DFT results

According to OrbMol (a learned potential, on PBE0 structures), H$_{3}$Si-SH bond activation by insertion of Al(CH$_{3}$) has a binding energy E$_{b}$ of the complex of 15.63 kJ/mol, an insertion barrier height of 48.60 kJ/mol and a ΔE$_{r}$ of -169.04 kJ/mol.
According to r2SCAN (VASP, relaxed), one hydrogen atom moving along the Si⁰–Si⁺¹–O pathway (entry 16, with a 2.34 Å Si–Si bond and a 139° Si–O–Si angle) at the model A interface between (001) silicon and SiO$_{2}$ in a system of charge +1 has a defect formation energy relative to the atom in c-Si and an equally charged host of -0.84 eV and a reaction energy of the hop of -0.294 eV.
According to PET-MAD (a learned potential), oxygen on a monolayer of Na on Pb(111) at +4% strain has an adsorption energy E$_{ads}$ of O at 1/4 monolayer of -3.88 eV, a ΔE$_{ads}$(O, 1/4 → 1/2 ML) of -2.76 eV, a ΔE$_{ads}$(O, 1/2 → 1 ML) of -4.05 eV and a wavenumber of the perpendicular mode of adsorbed O at 1/4 ML of 302 1/cm.
According to HSE06, O hopping along O-Si⁴⁺-O in amorphous SiO2, model G (around 75: Si-O-Si 133° and 170°) at +1.5% strain has a reaction energy of the hop of -0.600 eV and a migration barrier E$_{m}$ of 1.72 eV.
At the kinetic Monte Carlo on PET-MAD (a learned potential) level, the iridium (111) surface with adsorbed O from an O$_{2}$ exposure of 1 × 10⁻⁶ Torr·s at 400 K shows a coverage of adsorbed oxygen of 0.27 ML.
According to LDA (Quantum ESPRESSO, on a learned potential's structure), a Σ19(331) grain boundary in Cu with S in hole 1 and S in hole 2, in a 2-fold cell has a segregation energy per defect of -0.869 eV and a GB energy of -0.0122 J/m^2.
At the r2SCAN (VASP, relaxed) level, Al_Si at the a-Ti$_{0.50}$Si$_{0.50}$/Si contact (plane 3, site 4, 4 Si neighbours, sample 17) shows an E$_{seg}$ (bulk → site) of -1.28 eV, an electron Schottky barrier shift Δφ$_{Bn}$ of 0.400 eV and a dopant-induced volume change of -1.56 Å³.
According to PET-MAD (a learned potential), the Ir Σ13(134) GB with interstitial H (site 3), substitutional S (expanded site) and substitutional Si (compressed site) has a segregation energy per defect of -1.17 eV, a GB energy of 0.203 J/m^2 and a grain boundary excess volume of 1.19 angstrom.
At the PET-MAD (a learned potential) level, oxygen chemisorbed on a one-atom-thick platinum overlayer on the (110) face of molybdenum shows an adsorption energy E$_{ads}$ of O at 1/4 monolayer of -1.45 eV, a ΔE$_{ads}$(O, 1/4 → 1/2 ML) of -0.876 eV, a ΔE$_{ads}$(O, 1/2 → 1 ML) of -0.187 eV and a wavenumber of the perpendicular mode of adsorbed O at 1/4 ML of 399 1/cm.
According to r2SCAN, a Σ27(115) grain boundary in Co with substitutional B at the tight site has a segregation energy per defect of -1.76 eV and a grain boundary excess volume of 0.386 angstrom.
According to PET-MAD (a learned potential), a Σ5 CSL boundary in Rh with a (210) boundary plane has a GB energy of 1.37 J/m^2 and a grain boundary excess volume of 0.352 angstrom.
At the r2SCAN (our DFT code, on VASP's structure) level, a substitutional boron impurity at the amorphous-Ti$_{0.50}$Si$_{0.50}$-on-Si contact (sample 10, atomic plane 1, Si site 1, first shell of 1 Ti and 4 Si) shows an E$_{seg}$ (bulk → site) of -0.564 eV and an electron Schottky barrier shift Δφ$_{Bn}$ of 0.154 eV.